r2SCAN+DMFT at 600 K with J = 0.2 eV and a fixed double counting predicts that AlMn4Mg7H24 (P-42m) (j: 0.2, double counting: fixed, bands: r2scan, kelvin: 600) has a magnetic ions' share of the states at the poorer edge of the gap by DMFT, taken as 0 if there is no gap or a wide band sets it of 0.00 %.
r²SCAN gives MoSr2OS3 (P1) a density of 4.21 g/cm³, an energy above competing phases of 124 meV/atom, a cohesive energy of 4.96 eV/atom and a states at Fermi level of 0.19 per eV per atom.
r²SCAN gives Mn2Co4SiAs (P21/m) a density of 7.60 g/cm³, an energy above competing phases of 239 meV/atom, a cohesive energy of 4.24 eV/atom and a states at Fermi level of 0.58 per eV per atom.
r2SCAN+rVV10 gives RuNbSe4 (P2/m) a density of 6.69 g/cm³, a cohesive energy of 4.67 eV/atom and a states at Fermi level of 0.465 per eV per atom.
r2SCAN+DMFT at 600 K with a fixed double counting gives Ti3ScMg2S8 (R-3m) (double counting: fixed, bands: r2scan, kelvin: 600) a magnetic ions' share of the states at the poorer edge of the gap by DMFT, taken as 0 if there is no gap or a wide band sets it of 0.00 %.
r2SCAN+rVV10 gives SnOS (I4/m) a volume of 17 Å³ per atom.
r²SCAN predicts that Be3Zr3Si2B (Cmcm) has a density of 4.98 g/cm³, an energy above competing phases of 21 meV/atom, a cohesive energy of 5.62 eV/atom and a states at Fermi level of 0.25 per eV per atom.
r²SCAN predicts that Si3N4 (P-3m1) has a magnetic moment of 0.0 μB per atom.
r2SCAN+U predicts that Tc2Ti3ZrSr6O18 (C2/m) has a density of 5.54 g/cm³ and an energy above competing phases of 11 meV/atom.
r²SCAN gives AlInBaSi (I4_1) a theoretical band gap of 0.0 eV.
r²SCAN gives ZrSnGe (Cmcm) a magnetic moment of 0.0 μB per atom.
r²SCAN gives a (331)-oriented ZnMg3S4 surface (P-43m) a surface energy of 0.8 J/m².